DFT results

P1 Pt1 Rh1 [F4̄3m] by DFT-r2SCAN → reflectance at a wavelength of 450 nm 39 %, reflectance at a wavelength of 550 nm 57 %, reflectance at a wavelength of 633 nm 51 %, reflectance at a wavelength of 650 nm 51 %
Ir3 La2 Ru1 Si4 [P4̄m2] by DFT-r2SCAN → reflectance at a wavelength of 450 nm 47 %, reflectance at a wavelength of 550 nm 47 %, reflectance at a wavelength of 633 nm 50 %, reflectance at a wavelength of 650 nm 51 %
Nb2 Rh4 Zn3 [C2/m] by DFT-r2SCAN → reflectance at a wavelength of 450 nm 56 %, reflectance at a wavelength of 550 nm 56 %, reflectance at a wavelength of 633 nm 57 %, reflectance at a wavelength of 650 nm 57 %
BaPd5Ge3 [Cmcm] by DFT-r2SCAN → reflectance at a wavelength of 450 nm 50 %, reflectance at a wavelength of 550 nm 55 %, reflectance at a wavelength of 633 nm 56 %, reflectance at a wavelength of 650 nm 56 %
Ge2 In6 Rh1 [P6̄2m] by DFT-r2SCAN → reflectance at a wavelength of 450 nm 73 %, reflectance at a wavelength of 550 nm 72 %, reflectance at a wavelength of 633 nm 71 %, reflectance at a wavelength of 650 nm 72 %
In4 Pt1 Sr1 [Cmcm] by DFT-r2SCAN → reflectance at a wavelength of 450 nm 62 %, reflectance at a wavelength of 550 nm 66 %, reflectance at a wavelength of 633 nm 70 %, reflectance at a wavelength of 650 nm 69 %
Zr2Ni4AlSb [P-3m1] by DFT-r2SCAN → reflectance at a wavelength of 450 nm 50 %, reflectance at a wavelength of 550 nm 49 %, reflectance at a wavelength of 633 nm 46 %, reflectance at a wavelength of 650 nm 45 %
Ca1 Cu1 Ge2 Ni1 [I4̄m2] by DFT-r2SCAN → reflectance at a wavelength of 450 nm 45 %, reflectance at a wavelength of 550 nm 30 %, reflectance at a wavelength of 633 nm 38 %, reflectance at a wavelength of 650 nm 44 %
La2Al3Ge [Pmm2] by DFT-r2SCAN → reflectance at a wavelength of 450 nm 45 %, reflectance at a wavelength of 550 nm 46 %, reflectance at a wavelength of 633 nm 52 %, reflectance at a wavelength of 650 nm 54 %
Ga1 Ni5 Sc6 [Cmmm] by DFT-r2SCAN → reflectance at a wavelength of 450 nm 40 %, reflectance at a wavelength of 550 nm 34 %, reflectance at a wavelength of 633 nm 34 %, reflectance at a wavelength of 650 nm 35 %
Ir3 Ni1 Y4 [Pmmm] by DFT-r2SCAN → reflectance at a wavelength of 450 nm 36 %, reflectance at a wavelength of 550 nm 46 %, reflectance at a wavelength of 633 nm 60 %, reflectance at a wavelength of 650 nm 61 %
Au8 Ca1 In2 [C2/m] by DFT-r2SCAN → reflectance at a wavelength of 450 nm 72 %, reflectance at a wavelength of 550 nm 77 %, reflectance at a wavelength of 633 nm 78 %, reflectance at a wavelength of 650 nm 78 %